First-principles data

When the reaction Co(CH2CHCH2)(CO)3(g) + 3 O3(g) → Co(s) + 6 CO2(g) + 5/2 H2(g) is calculated with RPBE//rev-vdW-DF2 (remark: this method missed its lab check, putting depositions too far uphill), the electronic reaction energy ΔEr is -23.20 eV, the reaction Gibbs energy at 200 °C with all gaseous species at partial pressures of 1 bar is -25.90 eV, the reaction Gibbs energy at 300 °C with all gaseous species at partial pressures of 1 bar is -26.40 eV and the reaction Gibbs energy at 400 °C with all gaseous species at partial pressures of 1 bar is -26.91 eV.
We ran rev-vdW-DF2//r2SCAN+rVV10 on the removal of one surface atom as NH3(g) on (10-10) surface of GaN, capped with one OH per top-layer Ga and one H per top-layer N, after uptake of 4.1 HF per nm² (0.99 nm² supercell) (remark: not checked against measurements; a rebuilt layer, which a real surface needn't reach; an upper bound) and found that its ΔE_rem (minimum over sites found, any ligands supplied by the surface) is 0.64 eV.
We ran r2SCAN+rVV10 on the reaction Ge-H* + WF6 → Ge-WF5* + HF (ligand exchange on a hydrogen-ended surface) on Ge(111), with one H on each top Ge atom (1.25 nm² cell) and found that its difference in zero-point energy between the transition state and the adsorbed state is -0.01 eV, its ΔZPE of the transition state relative to the separated reactants is -0.05 eV, its zero-point vibrational energy (ZPVE) correction to the adsorption energy of the reactant before it reacts is -0.03 eV and its ΔZPE of reaction (separated reactants → separated products) is 0.00 eV.
When O_i in a-In-Ga-Zn-O (In:Ga:Zn = 5:1:6) is calculated with DFT-HSE06 (remark: a learned potential made the glass; not checked against measurements; it may sooner change its charge at some sites; a lower hop is often missed), the standard deviation over sites of the lowest single-hop barrier (charge -2, the spare oxide ion moves on) is 0.34 eV.
When an O vacancy in the interfacial region between HfO2 and the Ga-terminated GaAs(001) substrate (2.3 Å into the amorphous HfO2 from interface 2, the lower cation-terminated (001) face of GaAs against HfO2, at a site bonded to 3 Hf) is calculated with HISS (remark: one site in one model; one charge is only metastable; the defect moves or rebonds away from this site; not converged with the cell's size; a lower structure may be missing; the same calculation in HSE06 missed its lab check), the defect transition level (+2/0) above EV of GaAs is 2.61 eV.
We ran PBEsol ΔSCF on HSE06 geometries on a Si atom (bonded to 3 O at 1.62 to 1.67 Å and 1 Si at 2.50 Å; 1.4 Å from the defect's centre; 2.4 Å into the amorphous SiO2 from the Si0.5Ge0.5/SiO2 interface at the channel's upper face) at an O vacancy (charge 0; 2.3 Å into the amorphous SiO2 from the Si0.5Ge0.5/SiO2 interface at the channel's upper face) in a stack of HfO2/SiO2 dielectric stack on the (001) surface of Si0.5Ge0.5 constrained in plane to the Si lattice constant (remark: atoms' shifts narrowly missed their lab check; one small model of the interface; the alloy is an ordered stand-in; the frozen core made Si's shifts 12% too large in test molecules; includes this model's interface dipole) and found that its Si 2p XPS peak shift towards higher binding energy from the mean peak position inside defect-free Si0.5Ge0.5 is 2.80 eV, its initial-state component of the Si 2p binding-energy shift, referenced to the average peak position inside the pristine Si0.5Ge0.5 is 1.33 eV and its final-state contribution to the Si 2p binding-energy shift relative to the mean line inside defect-free Si0.5Ge0.5 is 1.47 eV.
When a free-standing (001) film of 2 cation layers cut from tetragonal (P42/nmc) Hf0.5Zr0.5O2 (indexed on a 3.6 × 3.6 × 5.2 Å cell, Hf and Zr in alternate planes, with 2 H2O taken up on each face per 26 Å² cell) is calculated with one-shot HSE06 on r2SCAN+rVV10 orbitals and geometries (remark: not checked against measurements; it may have no barrier to the lower form; only metastable), the relative energy (references: bulk monoclinic P21/c and free H2O, 0 K) is 235.2 meV per cation.
When an In atom (bonded to 5 O and 1 H; to 6 O without the defect; 2.19 Å from the defect) at interstitial H (charge -1; as H on metal; nearest metals Ga at 1.7 Å, In at 2.2 Å, In at 2.8 Å, Ga at 2.9 Å and Ga at 3.1 Å) in amorphous oxide of In and Ga in the atomic ratio 2:1 is calculated with HSE06 on r2SCAN geometries (remark: such values missed their lab check, which had only other elements; a learned potential made the glass; the structure isn't a minimum in HSE06; usually not the lowest form at this charge), the quadrupole coupling constant C_Q of ¹¹⁵In is -336 MHz.
When an O vacancy near the interface of SiO2 on Si0.5Ge0.5(001) strained to Si (0.1 Å into the amorphous SiO2 from interface 1, total charge +1, reaction: among the atoms of Si-H-Si, a step that breaks Si-H and forms Si-Si and O-H) is calculated with HISS (remark: one path at one site in one model; a more direct path may be much lower; more than one step, with one saddle converged; not checked against measurements), the barrier for the forward reaction is 2.09 eV and the backward barrier is 1.24 eV.
We ran DFT-HSE06 on N on O's site next to Si on Zr's site in monoclinic ZrO2 in P21/c (charge +2, spin 1/2, on the O site with 3 Zr at a mean 2.09 Å, about C1 symmetry, nucleus: Si with 4 O at 1.71 to 1.79 Å and 1 N at 1.84 Å, part of the defect, 1.84 Å from the atom with the most spin) (remark: the isotropic part lacks core polarization) and found that its isotropic ²⁹Si hyperfine parameter A_iso is 23.7 MHz and its ²⁹Si anisotropic HFCC A_aniso (A∥ = A_iso + 2A_aniso) is -0.74 MHz.
We ran DFT-HSE06 on a complex of a nitrogen-for-oxygen substitution and a tantalum-for-hafnium substitution (N_O–Ta_Hf) in monoclinic HfO2 (charge -1, spin 1/2, on the O site with 4 Hf at a mean 2.20 Å, about C1 symmetry, nucleus: N with 3 Hf at 2.11 to 2.16 Å and 1 Ta at 2.12 Å, part of the defect, 2.12 Å from the atom with the most spin) and found that its Np↑ − Np↓ in the atom's PAW sphere is 0.002 electrons.
When SiH3N(CH3)2 adsorbed on Si-terminated PtSi(011) (axes b < a < c) precovered with 17.7 Pt per nm² (1.58 nm² cell) is calculated with rev-vdW-DF2 (remark: an adsorbed state may be short-lived; it may split as it lands), the net QTAIM charge on the adsorbate is 0.25 e, the change in work function due to adsorption is -0.96 eV and the harmonic ν_max of the adsorbate is 3031 1/cm.
When a B atom (in BCl2; bonded to 2 Cl, and to Si of the surface) of the adsorbed product of the step Si-H* + BCl3 → Si-BCl2* + HCl on Si0.5Ge0.5(100)-(2×1) slab whose dimer atoms each carry one H (adsorbate coverage of 0.82 per nm²) is calculated with r2SCAN on r2SCAN+rVV10 geometries (remark: one random arrangement of the alloy; the product may have lower forms), the ground-state QTAIM charge of B is 0.81 e.
When the reaction MoH2Cp2* → MoH2(Cp)* + (Cp)* on Si-terminated tetragonal MoSi2(112) precovered with 19.4 Mo per nm² (1.65 nm² cell) is calculated with harmonic transition-state theory on optB88-vdW//rev-vdW-DF2 (remark: the same calculation in rev-vdW-DF2 missed its lab check on clean surfaces' barriers; an adsorbate's ring lies on the surface, and has nearly left its metal; an adsorbed state may be short-lived; the surface itself rearranges; may be too fast, as any rise to the separated fragments isn't counted; DFT didn't follow the whole path), the log10 k_fwd (s⁻¹) at 200 °C is 7.2, the log10 k_fwd (s⁻¹) at 300 °C is 8.0 and the log10 k_fwd (s⁻¹) at 400 °C is 8.6.
We ran HSE06-D3(BJ)//r2SCAN+rVV10 on CuBr(110) (1.78 nm² cell) (remark: the whole slab distorted, so it may not be the real surface) and found that its valence band maximum of the slab relative to vacuum is -6.27 eV and its conduction band minimum of the slab relative to vacuum is -3.73 eV.
When a complex of a lanthanum-for-zirconium substitution and an yttrium-for-zirconium substitution (La_Zr–Y_Zr) in ZrSiO4 in No. 141 (charge 0, spin 1, about C1 symmetry, nucleus: Y with 8 O at 2.20 to 2.62 Å, part of the defect, 6.04 Å from the atom with the most spin) is calculated with r2SCAN on HSE06 geometries (remark: the defect's images may have set the spin's place), the net unpaired spin inside the atomic Voronoi polyhedron is -0.002 electrons.
We ran r2SCAN with a full core hole on a hydroxyl's O at interstitial H (charge +1) in amorphous InGaZnO4 (a-InGaZnO4) (remark: such values missed their lab check; a learned potential made the glass; some sites aren't minima in HSE06; some sites include a lasting rearrangement of the glass) and found that its arithmetic mean of the oxygen K-edge onsets of the 4 sites whose bonding environment is 2 In (defined at 0.25 Mb, 1 eV spectral broadening, energy axis calibrated with the measured ZnO peak) is 533.07 eV, its mean E_onset at the O K edge (7 sites bonded to 2 In + 1 Ga, threshold 0.25 Mb, broadening 1 eV, calibrated to expt. ZnO peak) is 533.56 eV and its mean E_onset at the O K edge (9 sites bonded to 1 In + 1 Ga, threshold 0.25 Mb, broadening 1 eV, calibrated to expt. ZnO peak) is 533.36 eV.
We ran optB88-vdW//rev-vdW-DF2 on H2 on C6H6-precovered Mo(321) (1.8 C6H6/nm²) (supercell area of 1.67 nm²) (remark: the same calculation in rev-vdW-DF2 missed its lab check on clean surfaces; it may split as it lands; the clean surface's cell may differ in width) and found that its change in adsorption energy relative to the clean surface (positive = weaker binding) is 0.14 eV.
When Si on Hf's site next to Si on Hf's site in HfSiO4 in I41/amd (charge -1, spin 1/2, about C1 symmetry, nucleus: Si with 4 O at 1.60 to 1.68 Å, part of the defect, 2.89 Å from the atom with the most spin) is calculated with PBEsol on HSE06 geometries (remark: this charge is never the stable one; the isotropic part lacks core polarization), the isotropic ²⁹Si hyperfine parameter A_iso is 2.56 MHz and the ²⁹Si anisotropic HFCC A_aniso (A∥ = A_iso + 2A_aniso) is -2.06 MHz.
When B on C's site next to B on Si's site in 3C-SiC in F-43m (3C polytype, charge -1, spin 1/2, about C3v symmetry, nucleus: Si with 4 C at 1.89 to 1.90 Å, 4.66 Å from the atom with the most spin, mean of 3 alike) is calculated with DFT-HSE06 (remark: the isotropic part lacks core polarization), the isotropic ²⁹Si hyperfine parameter A_iso is -26.5 MHz and the ²⁹Si anisotropic HFCC A_aniso (A∥ = A_iso + 2A_aniso) is -3.71 MHz.
When Hf on Al's site next to interstitial H in alpha-Al2O3 in R-3c (charge -1, spin 1/2, about C1 symmetry, nucleus: Al with 6 O at 1.83 to 1.98 Å, 3.66 Å from the atom with the most spin) is calculated with DFT-HSE06 (remark: the isotropic part lacks core polarization), the ²⁷Al principal hyperfine constant Aii (smallest in magnitude) is 19.7 MHz, the intermediate-magnitude principal value of the ²⁷Al hyperfine tensor is 19.9 MHz and the ²⁷Al principal hyperfine constant Aii (largest in magnitude) is 22.3 MHz.
We ran G0W0@ωB97X-D3(BJ)//ωB97X-D3(BJ) on gaseous MoH2F4 (name: tetrafluorodihydridomolybdenum) (remark: not checked against measurements) and found that its binding energy of occupied level 1 counted down from the HOMO, degenerate levels counted once is 12.0 eV, its binding energy of occupied level 2 counted down from the HOMO, degenerate levels counted once is 14.5 eV, its binding energy of occupied level 3 counted down from the HOMO, degenerate levels counted once is 15.2 eV, its binding energy of occupied level 4 counted down from the HOMO, degenerate levels counted once is 15.4 eV, its binding energy of occupied level 5 counted down from the HOMO, degenerate levels counted once is 15.7 eV and its binding energy of occupied level 6 counted down from the HOMO, degenerate levels counted once is 16.0 eV.
We ran r2SCAN molecular dynamics on one impact of a neutral 25 eV Xe atom on rearranged amorphous SiO2 with F (0° off-normal, 0 K slab, initial line of flight 0.56 Å from F (z = 1.4 Å) and 0.92 Å from Si (z = 2.3 Å), depth z positive into the slab from the outermost host atom) (remark: the total energy wasn't well conserved; one trajectory, not a mean; a learned potential made the glass) and found that its change in potential energy ΔU at t = 85 fs is 12.06 eV, its change in potential energy ΔU at t = 191.8 fs is 14.25 eV, its change in potential energy ΔU at t = 317.8 fs is 10.07 eV, its change in potential energy ΔU at t = 473.8 fs is 6.88 eV, its change in potential energy ΔU at t = 590.8 fs is 5.77 eV and its change in potential energy ΔU at t = 632.8 fs is 5.25 eV.
We ran rev-vdW-DF2//r2SCAN+rVV10 on the ligand transfer F* + SiHCl(CH3)2 → Cl* + SiHF(CH3)2, which hands Cl to a top Pb atom (originally bonded to 7 F) on β-PbF2(111) (1.35 nm² cell) (remark: not checked against measurements; may include a rearrangement of the surface) and found that its reaction energy with products still adsorbed, relative to the separated reactants is -0.85 eV.
We ran HSE06-D3(BJ)//r2SCAN+rVV10 on the etch reaction CuCl(s) + N2H4(g) → CuCl(N2H4)(g) of CuCl (bulk) in F-43m (remark: only r2SCAN+rVV10 has a lab check's verdict) and found that its overall reaction energy, normalized per atom removed is 0.81 eV.
We ran PBEsol ΔSCF on r2SCAN+rVV10 geometries on a Ta atom (bonded to 5 Cl, and to As of the surface) of intact adsorbed TaCl5 on GaAs(110) (clean surface) (adsorbate coverage of 0.74 per nm²) (remark: not checked against measurements; less sure, as electrons probably drifted into a level that the hole pulls down; less sure for a transition metal in a compound) and found that its tantalum 4f7/2 core-electron binding energy shift (ΔCEBE) from Ta bonded to 5 Cl in gaseous TaCl5 is -2.75 eV.
We ran G0W0@ωB97X-D3(BJ)//ωB97X-D3(BJ) on gaseous TiCpBr (name: bromo(cyclopentadienyl)titanium) (remark: not checked against measurements) and found that its binding energy of occupied level 13 counted down from the HOMO, degenerate levels counted once is 22.5 eV, its binding energy of occupied level 14 counted down from the HOMO, degenerate levels counted once is 23.1 eV and its binding energy of occupied level 15 counted down from the HOMO, degenerate levels counted once is 27.5 eV.
We ran optB88-vdW//rev-vdW-DF2 on SiH3N(CH3)2* → SiH2N(CH3)2* + H* on Ni/Si-terminated NiSi(111) with 1.9 Cp/nm² preadsorbed (supercell area of 1.54 nm²) (remark: the same calculation in rev-vdW-DF2 missed its lab check on clean surfaces' barriers; an adsorbed state may be short-lived; the saddle has no imaginary mode on a rigid slab; the saddle is mainly another motion than the bond's breaking) and found that its reaction barrier measured from the adsorbed reactant is 0.15 eV.
We ran r2SCAN molecular dynamics on the recoil ejection of O from the surface of bare bixbyite Y2O3(111) (kick along the outward normal to the O atom, which has 4 O-Y bonds to the surface and lies 1.36 Å below the highest atom, 1.94 nm² cell at 0 K, one trajectory after a recoil of 11.09 eV) and found that its normal kinetic energy of the O atom at 42.55 fs is 2.46 eV, its normal kinetic energy of the O atom at 52.71 fs is 1.95 eV, its normal kinetic energy of the O atom at 63.98 fs is 1.59 eV and its normal kinetic energy of the O atom at 74.17 fs is 1.38 eV.
We ran r2SCAN+rVV10 on r2SCAN geometries on one impact of a neutral 50 eV Ar atom on CH3-terminated Si(111) (incident along the normal, on a line that passes 1.03 Å from H 2.3 Å above the top and 1.30 Å from H 2.3 Å above the top, slab at 0 K, at the moment of the greatest force on the projectile) (remark: not checked against measurements; one trajectory, not a mean) and found that its potential energy relative to the slab at rest and the projectile at infinity is 28.05 eV.
When a free-standing (-111) film of 6 cation layers cut from monoclinic (P21/c) HfO2 (with 2 H2O taken up on each face, doped with 1 Al for Hf and 1 interstitial H per 44 Å² cell, dopants in the middle layers) is calculated with LDA on r2SCAN+rVV10 geometries (remark: not checked against measurements), the dissolution energy of aluminium from α-alumina and H2O, with monoclinic HfO2 as by-product is 0.924 eV per Al.
We ran rev-vdW-DF2 with HSE06 band edges on Fe on Zn's site in MgZn3Se4 in P-43m (an ordered alloy, with the pure elements as reservoirs) (remark: not checked against measurements) and found that its energy of defect formation with the Fermi level at the gap centre is 1.56 eV and its favoured charge state with the Fermi energy at the middle of the band gap is 0.00 e.